PBE run on Pd2CaSi2 (I4/mmm, no. 139), point defect As_Si, 1 in 10 (remark: doubtful: it includes the strain energy of another functional's geometry) finished: ΔE_sub = 0.00 eV